Calculated properties

- monoclinic HfZrTi₂O₈ (Pm): HSEsol computed Eg (direct) 4.915 eV
- monoclinic CuCrO₂ (C2/m), +0.5% biaxial strain in the (001) plane: CHGNet 0.3.0 (machine-learned potential) (remark: doubtful) ΔE vs. the undeformed cell 0.256 meV per atom, average in-plane stress (tensile positive) 0.694 GPa
- trigonal TiTa₅Al₂C₄ (P3m1): LDA electronic density of states near the Fermi level (within about 0.4 eV) 0.279 states/eV per atom
- Co3PdB2 (Fmm2), -3% uniaxial strain along [001]: RPBE electronic density of states near the Fermi level (within about 0.2 eV) 1.096 states/eV per atom, spin polarization near EF -58.04 %, largest atomic spin magnetic moment 1.082 Bohr magnetons
- orthorhombic GaAlPSb (Pmm2): LDA (remark: doubtful: the gap is so narrow that the bands may be inverted) effective mass of electrons 0.15 m_e
- rhombohedral SnGeS₂ (R3̄m): SevenNet-l3i5 (machine-learned potential) E_form -0.3 eV atom⁻¹
- Ge2Si (I4/mmm): GFN1-xTB (tight binding) (remark: doubtful: it relaxed to a cell whose proportions differ from the given one's by over 8%) compression modulus 42 GPa
- tetragonal La₄Ni₃O₁₀ (I4/mmm), -0.8% biaxial strain in the (001) plane: GGA-PBEsol (remark: doubtful) spin polarization near EF -1.77 %, largest atomic spin magnetic moment 0.090 Bohr magnetons